interstitial N impurity at the asymmetric Σ75 grain boundary (3 -4 0)/(2 -11 10) of bcc Mo, misorientation angle 52.2° (MLFF-screened site, rank 2 out of 147 counting from the most stable, areal solute concentration 0.67 atoms/nm²) was studied in RPBE (remark: not checked against measurements), where its segregation energy from its most stable site in bulk Mo (negative if bound) equals -1.88 eV.